We ran r²SCAN on Hf diffusion along the Σ5(310)[001] STGB in fcc Cu (remark: this method missed its lab check) and found that its energy of substitutional Hf above the most favourable Hf configuration there is 0.00 eV, its relative energy of the substitutional Hf–vacancy pair on Cu sites, referenced to the most stable Hf state there is 0.66 eV and its energy difference between the Hf interstitial or interstitialcy and the most stable state of Hf there is 0.26 eV.